Calculated properties

## tetragonal LiMn4AlAs4 in #121
r2SCAN results
enthalpy of formation: -0.49 eV atom⁻¹

## tetragonal KNaIn2Te4 in #97
r²SCAN+rVV10 results
enthalpy of formation: -0.80 eV atom⁻¹

## As2Cl4 in P-1
r²SCAN+D4 results
enthalpy of formation: -0.74 eV atom⁻¹

## NaBeN in P4/nmm
r2SCAN results
enthalpy of formation: -0.66 eV atom⁻¹

## orthorhombic MoIrSi in #62
r2SCAN results
enthalpy of formation: -0.57 eV atom⁻¹

## tetragonal Tl2PbF4 in #129
r²SCAN+rVV10 results
enthalpy of formation: -2.17 eV atom⁻¹

## HfGeTe in P4/nmm
r2SCAN results
enthalpy of formation: -0.76 eV atom⁻¹

## orthorhombic CoNi14In7 in #38
r2SCAN results
enthalpy of formation: -0.07 eV atom⁻¹

## triclinic AgPb2(PO4)2 in #2
r2SCAN results
enthalpy of formation: -1.84 eV atom⁻¹

## orthorhombic SrAu2In2 in #62
r2SCAN results
enthalpy of formation: -0.64 eV atom⁻¹

## tetragonal Ni7Te4 in #115
r2SCAN results
enthalpy of formation: -0.03 eV atom⁻¹

## CaTmNiGe3 in Cmmm
r2SCAN results
enthalpy of formation: -0.70 eV atom⁻¹